DFT results

Q: What does r2SCAN+rVV10 give for a freestanding (101)-oriented HfO2 thin film 8 cation layers thick, cut from the ferroelectric orthorhombic Pca2_1 phase (spontaneous polarization along c, positive termination takes up 2 OH⁻ and negative termination 2 H⁺, both per 36 Å²) (remark: not checked against measurements)?
A: The energy of the crystal that it was cut from relative to the bulk monoclinic (P21/c) phase is 44.8 meV per cation.

Q: What does one-shot HSE06 on r2SCAN+rVV10 orbitals and geometries give for an unsupported 6-cation-layer Hf0.5Zr0.5O2 (001) slab cleaved from the tetragonal P42/nmc phase (3.6 × 3.6 × 5.2 Å cell setting, Hf/Zr ordered in alternate layers, 2 O removed per 26 Å² of each surface and 2 F added per atom removed) (remark: not checked against measurements)?
A: The energy of the crystal that it was cut from relative to the bulk monoclinic (P21/c) phase is 125.5 meV per cation.